Calculated properties

With optB88-vdW, we obtain for SnHgCdSiP4 (space group #40) (remark: doubtful: it includes the strain energy of another functional's geometry) an energy of mixing ΔE_mix (reference states: Hg2SnSiP4 and Cd2SnSiP4, both in space group Ama2) of 1.742 meV/atom.